According to r2SCAN, substitutional Pd on the Ni site (PdNi) in Cu3Au-type Ni3In (1 of 24 replaced) has an energy of substitution of -0.41 eV. According to r2SCAN+rVV10, S substituting for Se (site 1 of 3) in MgCu2SiSe4 (Pmn21) (1 in 16) (remark: doubtful: it includes the strain energy of another functional's geometry) has an energy of substitution of -0.52 eV. At the r2SCAN+SOC level, substitutional Si on the Ge site (SiGe) in BaIrGe (P4/nmm, no. 129) (1 of 16 replaced) (remark: doubtful: it includes the strain energy of another functional's geometry) shows an energy of substitution of -0.49 eV. At the MS-B86bl level, As substituting for N (site 3 of 3) in Ga4Al2N5P (R3) (1 in 10) (remark: doubtful: it includes the strain energy of another functional's geometry) shows an energy of substitution of 2.12 eV. At the HSE06 level, substitutional As on the In site (AsIn) in L12 Pt3In (1 of 8 replaced) shows an energy of substitution of 1.37 eV. At the r2SCAN level, substitutional Ta on the Ti site (TaTi) (site 3 of 3) in PbTi3O7 (P2_1/m, no. 11) (1 of 12 replaced) shows an energy of substitution of 1.21 eV. At the r2SCAN level, Lu substituting for Y in CaYIr4 (F-43m) (1 in 4) shows an energy of substitution of 0.06 eV. At the HSE06+D3(BJ) level, substitutional Ta on the Zr site (TaZr) (next to 6 S) in Zr3S3Se2Te (P3m1, no. 156) (1 of 12 replaced) shows an energy of substitution of 2.61 eV. According to HSE06, Cu substituting for Co (site 3 of 4) in Ta2MoCo9 (P4/mmm) (1 in 36) has an energy of substitution of 0.21 eV. According to r2SCAN+rVV10, substitutional Co on the Zn site (CoZn) in MgZnSn (Cmc2_1, no. 36) (1 of 8 replaced) (remark: doubtful: it includes the strain energy of another functional's geometry) has an energy of substitution of 0.27 eV. At the LDA level, substitutional Fe on the Ti site (FeTi) (site 2 of 2) in ZrTi4N2 (R-3m, no. 166) (1 of 16 replaced) (remark: doubtful: it includes the strain energy of another functional's geometry) shows an energy of substitution of 2.15 eV. According to HSE06, Pt substituting for Co (site 2 of 2) in FeCo2NiSe6 (R3) (1 in 6) has an energy of substitution of 0.30 eV. At the PBEsol level, substitutional Ag on the Na site (AgNa) (5-fold site) in Na2MnP2O7 (P-1, no. 2) (1 of 8 replaced) shows an energy of substitution of 3.51 eV. At the r2SCAN+rVV10 level, substitutional Ta on the W site (TaW) in ω-WB2 (1 of 16 replaced) shows an energy of substitution of -1.19 eV. At the r2SCAN+rVV10 level, Ge substituting for As (next to 4 In) in In3GaPAs3 (P1) (1 in 12) shows an energy of substitution of 1.55 eV. According to PBEsol, substitutional Au on the Mg site (AuMg) (site 2 of 2) in Mg2ZnWO6 (R3, no. 146) (1 of 8 replaced) has an energy of substitution of 7.56 eV. At the r2SCAN level, substitutional Au on the Nb site (AuNb) in NbCo2 (Fd-3m, no. 227) (1 of 8 replaced) (remark: doubtful: the cells may be in different spin or electronic states, so their differences needn't come from the stated change) shows an energy of substitution of -2.38 eV. According to r2SCAN+SOC, substitutional Al on the Ga site (AlGa) in Y2PdGa (P4/mmm, no. 123) (1 of 8 replaced) (remark: doubtful: it includes the strain energy of another functional's geometry) has an energy of substitution of 0.46 eV. According to HSE06, substitutional As on the Si site (AsSi) in Mg2SiO4 (P-3m1, no. 164) (1 of 6 replaced) has an energy of substitution of 6.80 eV. At the r2SCAN level, substitutional Ga on the In site (GaIn) in CuAu-ordered CuInS2 (P-4m2, no. 115) (1 of 8 replaced) shows an energy of substitution of -0.21 eV. According to MACE-MPA-0 (machine-learned potential), Cd substituting for Ge (5-fold site) in CaGe2O5 (Pbam) (1 in 8) has an energy of substitution of 4.93 eV. According to SevenNet-0 (machine-learned potential), substitutional S on the O site (SO) in Y2AuP2O (C2/m, no. 12) (1 of 6 replaced) has an energy of substitution of 3.22 eV. According to SevenNet-l3i5 (machine-learned potential), substitutional Sc on the Mo site (ScMo) (site 2 of 4) in ordered MoS0.25Se0.25Te1.5 (P1, no. 1) (1 of 16 replaced) (remark: doubtful: it includes the strain energy of another functional's geometry) has an energy of substitution of -1.87 eV. According to HSE06, substitutional N on the C site (NC) (site 3 of 7) in Hf4Nb2TiC7 (Imm2, no. 44) (1 of 14 replaced) has an energy of substitution of -1.92 eV.